Simulation summary

Formula	Space group	Method	Theoretical minimum direct band gap [eV]
KIrS2	P-3m1	HSE12+SOC	2.939